{"formula": "orthorhombic SiSe2", "sg": "#72", "case": "(001)-plane biaxial strain: +3%, cell clamped out of plane", "xc": "LDA", "frequency of the lowest Γ-point optical mode (negative values denote imaginary frequencies) [cm-1]": 38.02}